DFT results

compound; system; functional; remark; calculated band gap change of the undoped host at the same hole concentration in a jellium background [eV]; hole optical mass in the jellium-doped pure host at equal carrier density [m_0]; unscreened plasma energy of the undoped host at the same hole concentration with a jellium background [eV]
SiGe (space group F-43m) doped with 7.3×10²⁰ cm⁻³ Ga occupying 3.12% of the Ge sublattice; atomically ordered alloy, neutral dopants on a regular lattice, r2SCAN cell of the dopant-free crystal, SOC off; LAK on r²SCAN geometries; the same calculation in HSE06 missed its lab check; 0.015; 0.335; 1.74